Simulation summary

BaAu2Ga2 (P4/nmm), Va_Ga[0] (5-fold site), supercell of 40 atoms by GGA-PBEsol => density of states within about 0.4 eV of the Fermi energy 0.514 states/eV per atom